DFT (PBEsol) predicts that the Ti→Co substitution at the coincident-site-lattice interface of C54 TiSi2(001) and TaN(0001) (WC type, Ta-terminated) (one solute atom per 1.38 nm², matched at 7:19 surface cells, rotated by 4.2°, TaN strained by -1.2% and -1.8%, with a the shortest axis and c the longest) (remark: the same calculation in r2SCAN missed its lab check; an idealized interface, with no sites tried inside the TaN; may depend strongly on the coverage; the fracture surfaces are metastable; the conductor would break within itself first) has a solute-induced change in the work of separation per solute atom in the Rice-Wang model, solute on the TiSi2 side after fracture (negative = embrittling) of -0.63 eV.